{"compound": "diamond (C)", "system": "Ni substitutional, defect charge +2, concentration 1e20 cm⁻³, carrier-phonon scattering not included", "method": "r²SCAN + T-matrix and Boltzmann transport", "remark": "this method missed its lab check on dopants that give free carriers", "lattice thermal conductivity κL at room temperature in the mass-only approximation for defect scattering [W/(m·K)]": 659, "κL (300 K, defect IFC perturbation only) [W/(m·K)]": 850}
{"compound": "ZnTe", "system": "Zn-site Ga, defect charge +1, concentration 1e20 cm⁻³, carrier-phonon scattering not included", "method": "HSE06 (partly with r²SCAN force constants) + T-matrix and Boltzmann transport", "remark": "the same calculation in r2SCAN missed its lab check on dopants that give free carriers; the defect's scattering is probably a little low", "phonon thermal conductivity at room temperature with mean free paths limited to 20 nm by boundary scattering [W/(m·K)]": 2.81, "phonon thermal conductivity at room temperature with mean free paths limited to 100 nm by boundary scattering [W/(m·K)]": 6.01, "phonon thermal conductivity at room temperature with mean free paths limited to 1000 nm by boundary scattering [W/(m·K)]": 11.8}